Simulation summary

[r2SCAN] monoclinic TlInF₃(110) surface (C2/m, #12), t_film = 4.2 Å: EA = 3.03 eV